substitutional Co on the Ir site at the Σ3 (112)[1-10] symmetric tilt grain boundary of CsCl-type IrAl (A = 0.88 nm² per solute) was studied in RPBE (remark: not checked against measurements), where its energy change on moving the solute from a substitutional site in bulk IrAl to the most stable segregation site equals -0.01 eV.